| Crystal | Case | Theory | Remark | Result |
|---|---|---|---|---|
| aqueous deprotonation reaction [Cd(CH2N5)(H2O)5]⁺ → [Cd(CH2N5)(OH)(H2O)4] + H⁺ | ligand, in any protonation state: 5-aminotetrazolate | ωB97M-V/C-PCM//B3LYP-D4 with no outer waters and a literature proton hydration energy | the same calculation in ωB97M-V/SMD missed its lab check | −log₁₀ K_a (T = 25 °C) 7.4 |
| reaction [Ba(C2O4)(H2O)8](aq) ⇌ [Ba(C2O4)(OH)(H2O)6]⁻(aq) + H2O + H⁺(aq) | ligand, in any protonation state: oxalate | r2SCAN-D4/SMD//B3LYP-D4 with 12 explicit outer waters | the same calculation in ωB97M-V/SMD missed its lab check; the method's mean absolute error on like measurements is 2.6 log units | −log₁₀ K_a (T = 25 °C) 12.6 |
| [Sr(C2H3O2)(H2O)8]⁺ = [Sr(C2H3O2)(OH)(H2O)6] + H2O + H⁺ (aqueous) | ligand, in any protonation state: acetate | PBE0-D3(BJ)/SMD//B3LYP-D4 with no outer waters and a literature proton hydration energy | the same calculation in ωB97M-V/SMD missed its lab check; the method's mean absolute error on like measurements is 4.1 log units | −log₁₀ K_a (T = 25 °C) 16.6 |
| dissociation of aqueous [Au(C3H3O4)(H2O)] into H⁺ and [Au(C3H3O4)(OH)]⁻ | ligand, in any protonation state: malonate | ωB97M-V/C-PCM//B3LYP-D4 with no outer waters and a literature proton hydration energy | the same calculation in ωB97M-V/SMD missed its lab check | −log₁₀ K_a (T = 25 °C) 3.2 |
| aqueous deprotonation reaction [LaF2(H2O)6]⁺ → [LaF2(OH)(H2O)5] + H⁺ | - | ωB97M-V/C-PCM//B3LYP-D4 with no outer waters and a literature proton hydration energy | the same calculation in ωB97M-V/SMD missed its lab check | −log₁₀ K_a (T = 25 °C) 15.2 |
| reaction [Ba(C2H3O2)(H2O)8]⁺ ⇌ [Ba(C2H3O2)(OH)(H2O)5] + 2 H2O + H⁺ in aqueous solution | ligand, in any protonation state: acetate | r2SCAN-D4/SMD//B3LYP-D4 with 12 explicit outer waters | the same calculation in ωB97M-V/SMD missed its lab check; the method's mean absolute error on like measurements is 2.6 log units | −log₁₀ K_a (T = 25 °C) 12.1 |
| aqueous dissociation ([Bi(C2H3O2)(H2O)6]^2+ = [Bi(C2H3O2)(OH)(H2O)4]^+ + H2O + H^+) | ligand, in any protonation state: acetate | ωB97M-V/C-PCM//B3LYP-D4 with no outer waters and a literature proton hydration energy | the same calculation in ωB97M-V/SMD missed its lab check | −log₁₀ K_a (T = 25 °C) -3.1 |
| [Y(C2H5O7P2)(H2O)6](aq) ⇌ [Y(C2H4O7P2)(H2O)4]⁻(aq) + 2 H2O + H⁺(aq) | ligand, in any protonation state: 1-hydroxyethane-1,1-diphosphonate | ωB97M-V/SMD//B3LYP-D4 with 12 explicit outer waters | this method missed its lab check; the method's mean absolute error on like measurements is 1.6 log units | −log₁₀ K_a (T = 25 °C) 8.9; standard Gibbs energy of reaction (Δ_rG°) at 25 °C 50.9 kJ/mol |
| dissociation of aqueous [Mn(C2H6O7P2)(H2O)4] into H⁺ and [Mn(C2H5O7P2)(H2O)4]⁻ | ligand, in any protonation state: 1-hydroxyethane-1,1-diphosphonate | ωB97M-V/SMD//B3LYP-D4 with 12 explicit outer waters | this method missed its lab check; the method's mean absolute error on like measurements is 1.6 log units | −log₁₀ K_a (T = 25 °C) 6.1; standard Gibbs energy of reaction (Δ_rG°) at 25 °C 35.0 kJ/mol |
| the aqueous equilibrium [B(C2O4)(OH)(H2O)] ⇌ [B(C2O4)(OH)2]⁻ + H⁺ | ligand, in any protonation state: oxalate | r2SCAN-D4/SMD//B3LYP-D4 with no outer waters and a literature proton hydration energy | the same calculation in ωB97M-V/SMD missed its lab check; the method's mean absolute error on like measurements is 4.0 log units | −log₁₀ K_a (T = 25 °C) -6.0 |
| the aqueous equilibrium [Pb(C2O4)(H2O)2] ⇌ [Pb(C2O4)(OH)(H2O)]⁻ + H⁺ | ligand, in any protonation state: oxalate | ωB97M-V/SMD//B3LYP-D4 with no outer waters and a literature proton hydration energy | this method missed its lab check; the method's mean absolute error on like measurements is 4.1 log units | −log₁₀ K_a (T = 25 °C) 9.2; standard Gibbs energy of reaction (Δ_rG°) at 25 °C 52.6 kJ/mol |
| aqueous deprotonation reaction [Mn(C5H7O2)(H2O)4]⁺ → [Mn(C5H7O2)(OH)(H2O)3] + H⁺ | ligand, in any protonation state: acetylacetonate | r2SCAN-D4/SMD//B3LYP-D4 with 12 explicit outer waters | the same calculation in ωB97M-V/SMD missed its lab check; the method's mean absolute error on like measurements is 2.6 log units | −log₁₀ K_a (T = 25 °C) 7.2 |
| aqueous dissociation ([Sc(C3H3O4)(H2O)5]^2+ = [Sc(C3H2O4)(H2O)4]^+ + H2O + H^+) | ligand, in any protonation state: malonate | ωB97M-V/SMD//B3LYP-D4 with no outer waters and a literature proton hydration energy | this method missed its lab check; the method's mean absolute error on like measurements is 4.1 log units | −log₁₀ K_a (T = 25 °C) -3.8; standard Gibbs energy of reaction (Δ_rG°) at 25 °C -21.7 kJ/mol |
| acid–base equilibrium [Co(C3H4N2)2(H2O)4]²⁺ ⇌ H⁺ + [Co(C3H4N2)2(OH)(H2O)3]⁺ in aqueous medium | ligand, in any protonation state: pyrazole | ωB97M-V/C-PCM//B3LYP-D4 with no outer waters and a literature proton hydration energy | the same calculation in ωB97M-V/SMD missed its lab check | −log₁₀ K_a (T = 25 °C) 7.6 |
| aqueous deprotonation reaction [Y(C2H6O7P2)(H2O)6]⁺ → [Y(C2H5O7P2)(H2O)6] + H⁺ | ligand, in any protonation state: 1-hydroxyethane-1,1-diphosphonate | ωB97M-V/SMD//B3LYP-D4 with 12 explicit outer waters | this method missed its lab check; the method's mean absolute error on like measurements is 1.6 log units | −log₁₀ K_a (T = 25 °C) 3.5; standard Gibbs energy of reaction (Δ_rG°) at 25 °C 20.0 kJ/mol |
| acid–base equilibrium [Co(NO3)(H2O)5]²⁺ ⇌ H⁺ + [Co(NO3)(OH)(H2O)4]⁺ in aqueous medium | ligand, in any protonation state: nitrate | ωB97M-V/SMD//B3LYP-D4 with 12 explicit outer waters | this method missed its lab check; the method's mean absolute error on like measurements is 1.6 log units | −log₁₀ K_a (T = 25 °C) 4.6; standard Gibbs energy of reaction (Δ_rG°) at 25 °C 26.3 kJ/mol |
| dissociation of aqueous [TaO(C2H4NO2)2(OH)(H2O)] into H⁺ and [TaO(C2H4NO2)2(OH)2]⁻ | ligand, in any protonation state: glycinate | ωB97M-V/C-PCM//B3LYP-D4 with no outer waters and a literature proton hydration energy | the same calculation in ωB97M-V/SMD missed its lab check | −log₁₀ K_a (T = 25 °C) 7.3 |
| reaction [Ca(SO4)(H2O)7](aq) ⇌ [Ca(SO4)(OH)(H2O)5]⁻(aq) + H2O + H⁺(aq) | ligand, in any protonation state: sulfate | LC-ωPBE-D3(BJ)/SMD//B3LYP-D4 with no outer waters and a literature proton hydration energy | the same calculation in ωB97M-V/SMD missed its lab check; the method's mean absolute error on like measurements is 4.1 log units | −log₁₀ K_a (T = 25 °C) 15.8 |
| aqueous dissociation ([Hg(C2H8N2)(H2O)3]^2+ = [Hg(C2H8N2)(OH)(H2O)]^+ + H2O + H^+) | ligand, in any protonation state: ethylenediamine | ωB97M-V/SMD//B3LYP-D4 with no outer waters and a literature proton hydration energy | this method missed its lab check; the method's mean absolute error on like measurements is 4.1 log units | −log₁₀ K_a (T = 25 °C) -0.3; standard Gibbs energy of reaction (Δ_rG°) at 25 °C -1.5 kJ/mol |
| the aqueous equilibrium [Pb(C2HO4)(H2O)2]⁺ + H2O ⇌ [Pb(C2O4)(H2O)3] + H⁺ | ligand, in any protonation state: oxalate | ωB97M-V/SMD//B3LYP-D4 with 12 explicit outer waters | this method missed its lab check; the method's mean absolute error on like measurements is 1.6 log units | −log₁₀ K_a (T = 25 °C) -0.9; standard Gibbs energy of reaction (Δ_rG°) at 25 °C -5.3 kJ/mol |
| dissociation of aqueous [WO2(C3H3O4)2(H2O)] into H⁺ and [WO2(C3H3O4)2(OH)]⁻ | ligand, in any protonation state: malonate | ωB97M-V/SMD//B3LYP-D4 with 12 explicit outer waters | this method missed its lab check; the method's mean absolute error on like measurements is 1.6 log units; a species often fell apart among outer waters | −log₁₀ K_a (T = 25 °C) 1.3; standard Gibbs energy of reaction (Δ_rG°) at 25 °C 7.4 kJ/mol |
| aqueous deprotonation reaction [Ru(C5H7O2)(H2O)4]⁺ → [Ru(C5H7O2)(OH)(H2O)3] + H⁺ | ligand, in any protonation state: acetylacetonate | ωB97M-V/SMD//B3LYP-D4 with no outer waters and a literature proton hydration energy | this method missed its lab check; the method's mean absolute error on like measurements is 4.1 log units; a structure keeps a stray imaginary mode | −log₁₀ K_a (T = 25 °C) 11.2; standard Gibbs energy of reaction (Δ_rG°) at 25 °C 63.7 kJ/mol |
| aqueous-phase conversion of [Te(C4H3O6)(OH)4]⁻ to [Te(C4H2O6)(OH)4]²⁻ with release of H⁺ | ligand, in any protonation state: L-tartrate | ωB97M-V/SMD//B3LYP-D4 with no outer waters and a literature proton hydration energy | this method missed its lab check; the method's mean absolute error on like measurements is 4.1 log units | −log₁₀ K_a (T = 25 °C) 1.3; standard Gibbs energy of reaction (Δ_rG°) at 25 °C 7.5 kJ/mol |
| acid–base equilibrium [Cu(C3H4N2)2(H2O)3]²⁺ ⇌ H⁺ + [Cu(C3H4N2)2(OH)(H2O)2]⁺ in aqueous medium | ligand, in any protonation state: imidazole | ωB97M-V/SMD//B3LYP-D4 with 12 explicit outer waters | this method missed its lab check; the method's mean absolute error on like measurements is 1.6 log units | −log₁₀ K_a (T = 25 °C) 7.4; standard Gibbs energy of reaction (Δ_rG°) at 25 °C 42.3 kJ/mol |
| [Sn(C2H7O7P2)(H2O)3]⁺ = [Sn(C2H6O7P2)(H2O)2] + H2O + H⁺ (aqueous) | ligand, in any protonation state: 1-hydroxyethane-1,1-diphosphonate | PBE0-D3(BJ)/SMD//B3LYP-D4 with 12 explicit outer waters | the same calculation in ωB97M-V/SMD missed its lab check; the method's mean absolute error on like measurements is 2.2 log units | −log₁₀ K_a (T = 25 °C) -2.2 |
| aqueous equilibrium [Sr(C2H6O7P2)(H2O)5] + 2 H2O ⇌ [Sr(C2H5O7P2)(H2O)7]⁻ + H⁺ | ligand, in any protonation state: 1-hydroxyethane-1,1-diphosphonate | ωB97M-V/SMD//B3LYP-D4 with 12 explicit outer waters | this method missed its lab check; the method's mean absolute error on like measurements is 1.6 log units | −log₁₀ K_a (T = 25 °C) 8.0; standard Gibbs energy of reaction (Δ_rG°) at 25 °C 45.5 kJ/mol |
| dissociation of aqueous [Pt(SO4)(H2O)3] into H⁺ and [Pt(SO4)(OH)(H2O)2]⁻ | ligand, in any protonation state: sulfate | ωB97M-V/SMD//B3LYP-D4 with 12 explicit outer waters | this method missed its lab check; the method's mean absolute error on like measurements is 1.6 log units | −log₁₀ K_a (T = 25 °C) 5.2; standard Gibbs energy of reaction (Δ_rG°) at 25 °C 29.8 kJ/mol |
| aqueous-phase conversion of [Ta(HPO4)(OH)4(H2O)]⁻ to [TaO(HPO4)(OH)3(H2O)]²⁻ with release of H⁺ | ligand, in any protonation state: phosphate | r2SCAN-D4/SMD//B3LYP-D4 with no outer waters and a literature proton hydration energy | the same calculation in ωB97M-V/SMD missed its lab check; the method's mean absolute error on like measurements is 4.0 log units | −log₁₀ K_a (T = 25 °C) 7.0 |
| the aqueous equilibrium [Cr(C4H4O6)(H2O)4]⁺ ⇌ [Cr(C4H3O6)(H2O)3] + H2O + H⁺ | ligand, in any protonation state: L-tartrate | ωB97M-V/SMD//B3LYP-D4 with 12 explicit outer waters | this method missed its lab check; the method's mean absolute error on like measurements is 1.6 log units | −log₁₀ K_a (T = 25 °C) 1.8; standard Gibbs energy of reaction (Δ_rG°) at 25 °C 10.3 kJ/mol |
| dissociation of aqueous [WO2(C2H4O2)2(OH)2] into H⁺ and [WO2(C2H3O2)2(OH)(H2O)]⁻ | ligand, in any protonation state: acetate | ωB97M-V/C-PCM//B3LYP-D4 with no outer waters and a literature proton hydration energy | the same calculation in ωB97M-V/SMD missed its lab check | −log₁₀ K_a (T = 25 °C) -0.2 |
| the aqueous equilibrium [Zn(CH2N5)(H2O)5]⁺ ⇌ [Zn(CH2N5)(OH)(H2O)3] + H2O + H⁺ | ligand, in any protonation state: 5-aminotetrazolate | r2SCAN-D4/SMD//B3LYP-D4 with 12 explicit outer waters | the same calculation in ωB97M-V/SMD missed its lab check; the method's mean absolute error on like measurements is 2.6 log units | −log₁₀ K_a (T = 25 °C) 4.3 |
| the aqueous equilibrium [Ce(C6H5O7)(H2O)6] ⇌ [Ce(C6H5O7)(OH)(H2O)4]⁻ + H2O + H⁺ | ligand, in any protonation state: citrate | ωB97M-V/SMD//B3LYP-D4 with 12 explicit outer waters | this method missed its lab check; the method's mean absolute error on like measurements is 1.6 log units | −log₁₀ K_a (T = 25 °C) 8.5; standard Gibbs energy of reaction (Δ_rG°) at 25 °C 48.3 kJ/mol |